amorphous Al2O3 with 7.2 OH per nm², Mo(C6H6)2 adsorbed on a full inhibitor layer of (dimethylamino)trimethylsilane (bound by SiMe3(NMe2) + H* → SiC3H9* + C2H7N; 2.7 per nm²), 1.11 nm² cell, gas at 10 Pa by transition-state theory on r²SCAN+rVV10 (remark: not checked against measurements; a structure isn't fully relaxed; one patch of a glass that a learned potential made; the slab has a lower form; with estimated vibrations) => log10 of the equilibrium fractional coverage by the intact molecule, ignoring reactions (250 °C) -7.3
pristine Ru(0001), tris(dimethylamino)silane adsorbed on a full inhibitor layer of (dimethylamino)trimethylsilane (bound by SiMe3(NMe2) → SiC5H14N* + ½ H2; 1.9 per nm²), 1.57 nm² supercell, gas pressure 10 Pa by transition-state theory on r²SCAN+rVV10 (remark: not checked against measurements; with estimated vibrations) => log10 of the equilibrium fractional coverage by the intact molecule, ignoring reactions (250 °C) -9.6
β-Si3N4(0001) with 6.0 OH and 6.0 NH per nm², tricarbonyl(trimethylenemethane)ruthenium adsorbed on a full inhibitor layer of bis(dimethylamino)dimethylsilane (bound by SiMe2(NMe2)2 + H* → SiC4H12N* + C2H7N; 2.0 per nm²), 1.50 nm² cell, gas at 10 Pa by transition-state theory on optB88-vdW//r²SCAN+rVV10 (remark: not checked against measurements; the slab has a lower form; with estimated vibrations) => log10 of the equilibrium fractional coverage by the intact molecule, ignoring reactions (250 °C) -9.0
bare TiN(100) surface, HfCl4 adsorbed on a full inhibitor layer of pyridine (bound by pyridine → C5H4N* + ½ H2; 4.5 per nm²), 1.78 nm² supercell, gas pressure 10 Pa by transition-state theory on rev-vdW-DF2//r²SCAN+rVV10 (remark: not checked against measurements; with estimated vibrations) => log10 of the equilibrium fractional coverage by the intact molecule, ignoring reactions (250 °C) -10.3
pristine W(110), WCl5 adsorbed on a full inhibitor layer of (dimethylamino)trimethylsilane (bound by SiMe3(NMe2) → SiC5H14N* + ½ H2; 2.0 per nm²), 1.48 nm² supercell, gas pressure 10 Pa by transition-state theory on optB88-vdW//r²SCAN+rVV10 (remark: not checked against measurements; the inhibitors move aside, over an unknown barrier; with estimated vibrations) => log10 of the equilibrium fractional coverage by the intact molecule, ignoring reactions (400 °C) 0.0
pristine Mo(110), tricarbonyl(cycloheptatriene)molybdenum adsorbed on a full inhibitor layer of pyridine (bound by pyridine → C5H4N* + ½ H2; 4.6 per nm²), less one molecule per cell,, 1.54 nm² supercell, gas pressure 10 Pa by transition-state theory on optB88-vdW//r²SCAN+rVV10 (remark: not checked against measurements; with estimated vibrations) => log10 of the equilibrium fractional coverage by the intact molecule, ignoring reactions (250 °C) -6.1
amorphous HfO₂ with 6.7 OH/nm², H2 adsorbed on a full inhibitor layer of ethanol (bound by EtOH + OH* → C2H5O* + H2O; 5.9 per nm²), 1.19 nm² supercell, gas pressure 10 Pa by transition-state theory on ωB97M-V//r²SCAN+rVV10 (remark: r2SCAN+rVV10 missed its lab check on layers' densities and losses; one patch of a glass that a learned potential made; the reference surface relaxed to a lower form) => log10 of the equilibrium fractional coverage by the intact molecule, ignoring reactions (250 °C) -8.0
Cu₂O(100) with 5.6 bridging OH/nm² (model of native copper oxide), dicarbonyl(methylcyclopentadienyl)(nitrosyl)molybdenum adsorbed, 1.43 nm² supercell, gas pressure 10 Pa by transition-state theory on rev-vdW-DF2//r²SCAN+rVV10 (remark: not checked against measurements) => log10 of the equilibrium fractional coverage by the intact molecule, ignoring reactions (250 °C) -8.0